Compound & System & Functional & Remark & Result \\
\hline
Be-alloyed rock-salt MgO containing 2 Be in place of Mg per 16 formula units & (001) thin film clamped to the TiN substrate lattice, modeled by one SQS in space group P1 & LDA & not checked against measurements & strain energy relative to the stress-free cell 2.3 meV per formula unit; mean in-plane stress (positive if tensile) 2.3 GPa; imposed biaxial strain (positive if tensile) 0.86 % \\
rutile TiO2 with 1 Zr for Ti in 8 formula units & (101) film clamped to the lattice of RuO2, space group P-1 & r2SCAN+rVV10 & not checked against measurements; for one orientation of the dopants & strain energy relative to the stress-free cell 39.0 meV per formula unit; mean in-plane stress (positive if tensile) -8.6 GPa; strain imposed on the film's plane through the basal lattice constant (positive if tensile) -3.45 %; strain imposed on the film's plane through lattice constant c (positive if tensile) 3.80 % \\
perovskite phase of BaZrO$_{3}$ & (110) film at +2% biaxial strain, space group Ibam & LDA & not checked against measurements & strain energy relative to the stress-free cell 51.2 meV per formula unit; mean in-plane stress (positive if tensile) 5.9 GPa \\
rutile TiO$_{2}$ supercell (8 formula units) containing 1 oxygen vacancy and 2 Y substituting for Ti & coherent epitaxial (110) film on MoO$_{2}$, most stable of the arrangements tested, C2 structure & PBEsol & not checked against measurements; the rutile cell is partly reconstructed; functionals give different space groups; for one orientation of the dopants & strain energy relative to the stress-free cell 209.6 meV per formula unit; mean in-plane stress (positive if tensile) -1.5 GPa; strain imposed on the film's plane through the basal lattice constant (positive if tensile) 2.06 %; strain imposed on the film's plane through lattice constant c (positive if tensile) -11.12 % \\
perovskite phase of CaZrO$_{3}$ & film orientation: (111), biaxial strain: +2%, SG: P21/c & PBEsol & not checked against measurements & strain energy relative to the stress-free cell 32.5 meV per formula unit; mean in-plane stress (positive if tensile) 4.0 GPa \\
perovskite SrTiO3 with 1 La for Sr and 1 Al for Ti in 4 formula units & lowest arrangement found, (001) film clamped to the lattice of SrRuO3, space group P1 & r2SCAN+rVV10 & not checked against measurements; for one orientation of the dopants & strain energy relative to the stress-free cell 23.3 meV per formula unit; mean in-plane stress (positive if tensile) 4.1 GPa; imposed biaxial strain (positive if tensile) 1.15 % \\
rutile TiO$_{2}$ supercell (8 formula units) containing 1 oxygen vacancy and 2 Y substituting for Ti & coherent epitaxial (101) film on RuO$_{2}$, most stable of the arrangements tested, P1 structure & PBEsol & not checked against measurements; the rutile cell is partly reconstructed & strain energy relative to the stress-free cell 101.9 meV per formula unit; mean in-plane stress (positive if tensile) -4.0 GPa; strain imposed on the film's plane through the basal lattice constant (positive if tensile) -5.93 %; strain imposed on the film's plane through lattice constant c (positive if tensile) -0.85 % \\
8-formula-unit SrTiO$_{3}$ perovskite supercell with 4 Ba substituted for Sr & one quasi-random cell, (001) film clamped to the lattice of SrMoO3, space group Cc & LDA & not checked against measurements; for one orientation of the dopants & strain energy relative to the stress-free cell 1.7 meV per formula unit; mean in-plane stress (positive if tensile) 1.1 GPa; imposed biaxial strain (positive if tensile) 0.46 % \\
rutile TiO$_{2}$ supercell (8 formula units) containing 1 oxygen vacancy and 2 Al substituting for Ti & lowest-energy configuration found, (110) film under +1% biaxial strain, space group Cm & PBEsol & not checked against measurements & strain energy relative to the stress-free cell 9.1 meV per formula unit; mean in-plane stress (positive if tensile) 4.6 GPa \\
rutile TiO2 with 1 Mg for Ti and 1 O vacancy in 8 formula units & lowest arrangement found, (110) film at +2% biaxial strain, space group P1 & PBEsol & not checked against measurements; for one orientation of the dopants & strain energy relative to the stress-free cell 27.9 meV per formula unit; mean in-plane stress (positive if tensile) 6.2 GPa \\
RP-structured Sr$_{4}$Ti$_{3}$O$_{10}$ & (001) film at -1% biaxial strain, space group Cmce & LDA & not checked against measurements & strain energy relative to the stress-free cell 42.3 meV per formula unit; mean in-plane stress (positive if tensile) -3.4 GPa \\
rutile TiO2 & (100) film clamped to the lattice of IrO2, space group Pnn2 & PBEsol & not checked against measurements & strain energy relative to the stress-free cell 126.6 meV per formula unit; mean in-plane stress (positive if tensile) 6.4 GPa; strain imposed on the film's plane through the basal lattice constant (positive if tensile) -2.63 %; strain imposed on the film's plane through lattice constant c (positive if tensile) 7.32 % \\
rutile TiO$_{2}$ & (001) thin film, in-plane strain 50% of that for lattice matching to SnO$_{2}$, film space group I$\bar{4}$ & LDA & not checked against measurements; its symmetry isn't settled & strain energy relative to the stress-free cell 26.1 meV per formula unit; mean in-plane stress (positive if tensile) 6.7 GPa; imposed biaxial strain (positive if tensile) 1.90 % \\
perovskite SrTiO3 with 1 La for Sr and 1 Al for Ti in 4 formula units & lowest arrangement found, (001) film at -2% biaxial strain, space group P2 & PBEsol & not checked against measurements; for one orientation of the dopants & strain energy relative to the stress-free cell 31.7 meV per formula unit; mean in-plane stress (positive if tensile) -5.6 GPa \\
perovskite cell of 4 SrTiO$_{3}$ units with co-substitution of 1 Sr by La and 1 Ti by Al & coherent epitaxial (001) film on SrMoO$_{3}$, most stable of the arrangements tested, P1 structure & LDA & not checked against measurements; for one orientation of the dopants & strain energy relative to the stress-free cell 79.3 meV per formula unit; mean in-plane stress (positive if tensile) 7.7 GPa; imposed biaxial strain (positive if tensile) 2.45 % \\
rutile TiO$_{2}$ & (110) film strained 50% of the way to the lattice of RuO2, space group Cmm2 & PBEsol & not checked against measurements & strain energy relative to the stress-free cell 23.3 meV per formula unit; mean in-plane stress (positive if tensile) 2.2 GPa; strain imposed on the film's plane through the basal lattice constant (positive if tensile) -1.38 %; strain imposed on the film's plane through lattice constant c (positive if tensile) 2.63 % \\